DFT results

gaseous Si(NHMe), name: (methylamido)silicon; ωB97X-D3(BJ); Hirshfeld charge on the Si atom: 0.06 e; Hirshfeld charge on the methylamido ligand: -0.06 e; Hirshfeld spin population on the Si atom: 0.89; Hirshfeld spin population on the methylamido ligand: 0.11
gaseous SiH2(NH2)2, name: diaminosilane; ωB97X-D3(BJ); Hirshfeld charge on the Si atom: 0.38 e; Hirshfeld charge on each lone H on the central Si: -0.09 e; Hirshfeld charge on each amido ligand: -0.10 e
gaseous SiPh(OMe)2, name: dimethoxo(phenyl)silicon; ωB97X-D3(BJ); Hirshfeld charge on the Si atom: 0.36 e; Hirshfeld charge on the phenyl ligand: -0.08 e; Hirshfeld charge on each methoxo ligand: -0.14 e; Hirshfeld spin population on the Si atom: 0.68; Hirshfeld spin population on the phenyl ligand: 0.11; Hirshfeld spin population on each methoxo ligand: 0.1
gaseous SiO(OH)2⁺, doublet, cation of: dihydroxooxosilicon; ωB97X-D3(BJ); Hirshfeld charge on the Si atom: 0.94 e; Hirshfeld charge on the lone O on the central Si: -0.04 e; Hirshfeld charge on each hydroxo ligand: 0.05 e; Hirshfeld spin population on the Si atom: 0.06; Hirshfeld spin population on the lone O on the central Si: 0.91; Hirshfeld spin population on each hydroxo ligand: 0.02
gaseous Si(vinyl)3, name: trivinylsilicon; ωB97X-D3(BJ); Hirshfeld charge on the Si atom: 0.29 e; Hirshfeld charge on each vinyl ligand: -0.09 e; Hirshfeld spin population on the Si atom: 0.61; Hirshfeld spin population on each vinyl ligand: 0.13
gaseous SiH(NCO)⁻, doublet, anion of: hydrido(isocyanato)silicon; ωB97X-D3(BJ); Hirshfeld charge on the Si atom: -0.34 e; Hirshfeld charge on the H atom: -0.16 e; Hirshfeld charge on the isocyanato ligand: -0.49 e; Hirshfeld spin population on the Si atom: 0.84; Hirshfeld spin population on the H atom: 0.04; Hirshfeld spin population on the isocyanato ligand: 0.12
gaseous SiHFClI, name: chlorofluoroiodosilane; ωB97X-D3(BJ); Hirshfeld charge on the Si atom: 0.38 e; Hirshfeld charge on the H atom: -0.05 e; Hirshfeld charge on the F atom: -0.19 e; Hirshfeld charge on the Cl atom: -0.10 e; Hirshfeld charge on the I atom: -0.04 e
gaseous SiO2⁺, doublet, cation of: silicon dioxide; ωB97X-D3(BJ); Hirshfeld charge on the Si atom: 1.17 e; least positive Hirshfeld charge on one O atom: -0.21 e; most positive Hirshfeld charge on one O atom: 0.04 e; Hirshfeld spin population on the Si atom: 0.02; lowest Hirshfeld spin population on one O atom: 0.11; highest Hirshfeld spin population on one O atom: 0.87
gaseous SiMe(SH)⁺, doublet, cation of: methyl(sulfanyl)silicon; ωB97X-D3(BJ); Hirshfeld charge on the Si atom: 0.62 e; Hirshfeld charge on the methyl ligand: 0.15 e; Hirshfeld charge on the sulfanyl ligand: 0.23 e; Hirshfeld spin population on the Si atom: 0.71; Hirshfeld spin population on the methyl ligand: 0.15; Hirshfeld spin population on the sulfanyl ligand: 0.14
gaseous SiEtF2⁺, singlet, cation of: ethyldifluorosilicon; ωB97X-D3(BJ); Hirshfeld charge on the Si atom: 0.92 e; Hirshfeld charge on the ethyl ligand: 0.26 e; Hirshfeld charge on each F atom: -0.09 e
gaseous SiF2(SMe)⁺, singlet, cation of: difluoro(methanethiolato)silicon; ωB97X-D3(BJ); Hirshfeld charge on the Si atom: 0.82 e; Hirshfeld charge on each F atom: -0.09 e; Hirshfeld charge on the methanethiolato ligand: 0.36 e
gaseous SiH2(NMe3)⁻, doublet, in loosely held pieces, anion of: dihydrido(trimethylamine)silicon; ωB97X-D3(BJ) (remark: the ion is at best metastable); Hirshfeld charge on the Si atom: -0.56 e; Hirshfeld spin population on the Si atom: 0.86
gaseous SiHBr2⁻, singlet, anion of: dibromosilyl radical; ωB97X-D3(BJ); Hirshfeld charge on the Si atom: -0.14 e; Hirshfeld charge on the H atom: -0.14 e; Hirshfeld charge on each Br atom: -0.36 e
gaseous SiI(NMe2)⁺, doublet, cation of: (dimethylamido)iodosilicon; ωB97X-D3(BJ); Hirshfeld charge on the Si atom: 0.54 e; Hirshfeld charge on the I atom: 0.24 e; Hirshfeld charge on the dimethylamido ligand: 0.22 e; Hirshfeld spin population on the Si atom: 0.67; Hirshfeld spin population on the I atom: 0.25; Hirshfeld spin population on the dimethylamido ligand: 0.08
gaseous SiBr(OMe)2⁺, singlet, cation of: bromodimethoxosilicon; ωB97X-D3(BJ); Hirshfeld charge on the Si atom: 0.73 e; Hirshfeld charge on the Br atom: 0.15 e; Hirshfeld charge on each methoxo ligand: 0.05 e
gaseous SiF4(NMe3)⁺, doublet, in loosely held pieces, cation of: tetrafluoro(trimethylamine)silicon; ωB97X-D3(BJ); Hirshfeld charge on the Si atom: 0.70 e; least positive Hirshfeld charge on one F atom: -0.18 e; most positive Hirshfeld charge on one F atom: -0.16 e; Hirshfeld spin population on the Si atom: 0.00; Hirshfeld spin population on each F atom: 0.00
gaseous Si(NMe2)⁻, triplet, anion of: (dimethylamido)silicon; ωB97X-D3(BJ) (remark: a ground state's spin is unsure); Hirshfeld charge on the Si atom: -0.58 e; Hirshfeld charge on the dimethylamido ligand: -0.42 e; Hirshfeld spin population on the Si atom: 1.68; Hirshfeld spin population on the dimethylamido ligand: 0.32
gaseous Si(OMe)⁻, triplet, anion of: methoxosilicon; ωB97X-D3(BJ); Hirshfeld charge on the Si atom: -0.61 e; Hirshfeld charge on the methoxo ligand: -0.39 e; Hirshfeld spin population on the Si atom: 1.77; Hirshfeld spin population on the methoxo ligand: 0.23
gaseous SiI(NMe2)2, name: bis(dimethylamido)iodosilicon; ωB97X-D3(BJ); Hirshfeld charge on the Si atom: 0.27 e; Hirshfeld charge on the I atom: -0.15 e; least positive Hirshfeld charge on one dimethylamido ligand: -0.07 e; most positive Hirshfeld charge on one dimethylamido ligand: -0.05 e; Hirshfeld spin population on the Si atom: 0.59; Hirshfeld spin population on the I atom: 0.18
gaseous Si(NMe2)(OMe)⁺, doublet, cation of: (dimethylamido)(methoxo)silicon; ωB97X-D3(BJ); Hirshfeld charge on the Si atom: 0.69 e; Hirshfeld charge on the dimethylamido ligand: 0.23 e; Hirshfeld charge on the methoxo ligand: 0.08 e; Hirshfeld spin population on the Si atom: 0.75; Hirshfeld spin population on the dimethylamido ligand: 0.11; Hirshfeld spin population on the methoxo ligand: 0.14
gaseous Si(CF3)Cl2⁻, singlet, anion of: dichloro(trifluoromethyl)silicon; ωB97X-D3(BJ); Hirshfeld charge on the Si atom: -0.07 e; Hirshfeld charge on the trifluoromethyl ligand: -0.35 e; Hirshfeld charge on each Cl atom: -0.29 e
gaseous SiH2(nPr), name: dihydrido(propyl)silicon; ωB97X-D3(BJ); Hirshfeld charge on the Si atom: 0.21 e; Hirshfeld charge on each lone H on the central Si: -0.08 e; Hirshfeld charge on the propyl ligand: -0.05 e; Hirshfeld spin population on the Si atom: 0.82; Hirshfeld spin population on each lone H on the central Si: 0.05; Hirshfeld spin population on the propyl ligand: 0.09
gaseous SiF3(NEt2)⁺, doublet, cation of: (diethylamino)trifluorosilane; ωB97X-D3(BJ); Hirshfeld charge on the Si atom: 0.70 e; Hirshfeld charge on each F atom: -0.14 e; Hirshfeld charge on the diethylamido ligand: 0.70 e; Hirshfeld spin population on the Si atom: 0.04; Hirshfeld spin population on each F atom: 0.01; Hirshfeld spin population on the diethylamido ligand: 0.94
gaseous Si(NMe2)2(OMe)⁻, singlet, anion of: bis(dimethylamido)(methoxo)silicon; ωB97X-D3(BJ); Hirshfeld charge on the Si atom: 0.02 e; Hirshfeld charge on each dimethylamido ligand: -0.35 e; Hirshfeld charge on the methoxo ligand: -0.32 e